Simulation summary

* TiN(001)/a-HfO2/TiN(001) MIM structure with 5.2 added oxygen atoms per nm², O atom (bonded to 1 Al at 1.76 Å and 2 Hf at 2.03 to 2.08 Å; bonded to the added Al; 4.0 Å into the amorphous HfO2 from the electrode's outer plane) at Al on Hf's site (3.1 Å into the amorphous HfO2 from the electrode's outer plane) in a stack: LAK ΔSCF on r2SCAN geometries (remark: atoms' shifts narrowly missed their lab check; one small model of the interface; the stack has a lower, rebuilt form; includes a wider rearrangement of the stack; the oxide's binding energies are probably too high) O 1s binding energy relative to the Fermi level, calibrated to one measured line 529.64 eV
* Cu_5 on the (101) surface of α-cristobalite SiO2 bearing 4.9 Cl atoms per nm², unreacted on the surface: rev-vdW-DF2 (remark: the same calculation in r2SCAN+rVV10 missed its lab check; the program warned about an electronic state; the flat form isn't level) energy of the heaped or upright form less the flat-lying form -0.13 eV
* Σ25 (710)[001] symmetric tilt grain boundary in fcc Rh: r²SCAN (remark: this method missed its lab check) GB energy 1.54 J/m2, excess volume per area, ΔV/A 0.28 Å
* a free-standing (100) film of 6 cation layers cut from monoclinic (P21/c) HfO2, with 1 HF taken up on each face per 27 Å² cell: LDA on r2SCAN+rVV10 geometries (remark: not checked against measurements; sensitive to the arrangement of H) absolute vacuum-level difference between the two surfaces 0.00 eV
* intermediate (INT) along the aqueous-phase pathway for Ga–N bond breaking by the H2PO4⁻ anion in the Ga(OH)2(H2O)-NHGa(OH)2(H2O) cluster model of GaN, 3 further explicit waters, etchant at 1 mol/L, a path on which the metal first binds the new group; at this point: with the bond whole and a new group other than water on the metal: B3LYP-D4/C-PCM r(Ga–N_leaving) 1.979 Å
* the first transition state in the aqueous cleavage of the Si-N bond of Si(NHSiH3)2(OH)-NHSiH3 (a cluster model of silicon nitride) by water (helped by NH3), 3 further explicit waters, etchant at 1 mol/L, associative path; at this point: Si-O forms: ωB97M-V/SMD//B3LYP-D4 Wiberg bond order (WBO) of the silicon–nitrogen bond to the leaving group 0.76, intrinsic atomic orbital (IAO) charge on the Si center 1.75 e, net atomic charge of the leaving N from IAO population analysis -1.18 e, Si-O Wiberg bond order (forming bond) 0.20
* magnesium-doped wurtzite ZnO (58.3% of cation sites), zero stress, one Mg28Zn20O48 special quasirandom structure (SQS), single-domain: r²SCAN (remark: not checked against measurements) elastic modulus C11 205 GPa, elastic modulus C12 113 GPa, elastic modulus C13 101 GPa, elastic modulus C33 175 GPa, elastic modulus C44 49 GPa
* monoclinic zirconium oxide, N-Cl pair (N_O–Cl_O), lowest-energy configuration for each charge state: r²SCAN (remark: the supercell may bias an open shell's anisotropy; unreliable, as a carrier is only weakly bound; not checked against measurements) lowest of the three principal elastic dipole components, charge -1, Fermi level pinned to the VBM (positive = lattice dilation) 1.2 eV, P2 (principal elastic dipole components ordered P1 ≤ P2 ≤ P3, positive = expansive), q = -1, EF = E_VBM 9.2 eV, maximum eigenvalue of the elastic dipole tensor Pij for q = -1 and EF = E_VBM (positive = expansive) 21.5 eV
* O(2×1)/Mo(110) with threefold-hollow adsorption at θ_O = 0.5, C atom (bonded to 2 H and 2 C; C-C 1.52 Å) of intact adsorbed BuSH, surface concentration Γ = 0.89 nm⁻²: PBEsol ΔSCF on r2SCAN+rVV10 geometries (remark: not checked against measurements; at best metastable, as a reacted form is lower; the hole is probably overscreened in this small cell) core-level C 1s binding-energy shift (relative to C bonded to 2 H and 2 C in gaseous BuSH, 1.52 and 1.53 Å from its heavy neighbours, after adding the adsorbate-free surface's work function) -0.66 eV
* Ruddlesden-Popper form of Sr2HfO4, (001)-oriented film, -2% in-plane biaxial strain, Pbca phase: r2SCAN+rVV10 (remark: not checked against measurements) strain energy with respect to the stress-free structure 21.5 meV per formula unit, mean of the two in-plane principal stresses (tension taken as positive) -1.3 GPa
* Ag on Mo's site in free-standing monolayer 2H-MoS2: HSE06 (remark: such sites, shapes and spins missed their lab check) μ_spin, net, at charge +1 0.0 μB, d_min(Ag–S) in charge state +1 2.46 Å, atomic charge of Ag by Bader partitioning, total charge +1 0.39 e, μ_spin, net, at charge 0 1 μB, d_min(Ag–S) in charge state 0 2.47 Å, atomic charge of Ag by Bader partitioning, total charge 0 0.40 e
* amorphous SiOCN (hydrogen content 11 at.%, cell composition Si40O40N18C10H14), one NO molecule, at one cell's bottleneck, in a ring of 8 Si, 1 C, 2 N and 5 O atoms, centred 2.2 Å from the nearest atom of the undisturbed glass, closest contact O to H 2.24 Å: transition-state theory on r2SCAN+rVV10 (remark: not checked against measurements; the glass is a bond-switching model; the search can miss sites where the gas takes an electron or reacts; the top is approximate, as no saddle converged; uncertain by an order of magnitude or more; a real film may be far more permeable) log10(P in mol/m/s/Pa) for the given cell, dilute-gas regime, 200 °C -16.2, log10(P in mol/m/s/Pa) for the given cell, dilute-gas regime, 400 °C -15.8
* the reaction Ta(NH2)F5* → Ta(NH2)F4* + F* on N-terminated ε-TaN(10-11): rev-vdW-DF2 (remark: this method puts whole depositions too far uphill; a bond is so stretched that an adsorbate may be little more than its pieces) surface reaction energy ΔE, each adsorbate in its own cell -1.53 eV
* amorphous InGaZnO4 (cooled at 3 K/ps), O atom (bonded to 2 Ga and 1 Zn; 2.90 Å from the defect) at an O vacancy holding one H (charge -1; as H on metal; the missing O was bonded to 2 In and 1 Zn; nearest metals Zn at 1.4 Å, Ga at 1.5 Å, In at 2.4 Å, Zn at 2.9 Å and Zn at 3.5 Å): LAK on r2SCAN geometries (remark: such values missed their lab check; a learned potential made the glass; metals trap two of the electrons, and in HSE06 such forms are almost never as stable as charge +1) C_Q (e²qQ/h) of ¹⁷O 3.64 MHz
* otherwise H-saturated Si(110) surface, band of the Ge-Si stretch of SiH3 bonded to Ge (mixed with the motion of the slab's own bonds; one mode per cell) at the reacting site before the step SiH3* → SiH* + H2(g) (at two bonded surface atoms (Ge-SiH3 and Ge-H)), simulation cell of 1.3 nm²: PBEsol harm. freq. 335 1/cm
* clean ruthenium (0001) surface, reaction [C4H6O]H* + RuO4 → [C4H6O]ORuO2(OH)* at a full inhibitor layer of butanal (bound by butanal → C4H7O* + ½ H2; 3.8 per nm²), supercell area of 1.57 nm²: optB88-vdW//r2SCAN+rVV10 (remark: not checked against measurements) energy change of reaction from isolated reactants to adsorbed products -2.12 eV